vdW-DF-C09 run on Y2Al5BN8 in P3m1, No. 156, at 3 GPa finished: harmonic mean of the directional hole effective masses = 0.849 m0
PBEsol run on In2Ga3N5 in C2, -3% uniaxial strain along [010] finished: harmonic mean of the directional hole effective masses = 0.183 m0, total energy per atom referenced to zero strain = 4.512 meV per atom
r2SCAN run on KBiTi2O6 in Fm-3m, No. 225, at 4 GPa (remark: doubtful) finished: harmonic mean of the directional hole effective masses = 1.394 m0
r2SCAN run on SnSi2Ge3 in Cc, -0.75% biaxial strain in the (001) plane finished: harmonic mean of the directional hole effective masses = 0.125 m0, total energy per atom referenced to zero strain = 1.637 meV per atom, average in-plane stress (tensile positive) = -1.383 GPa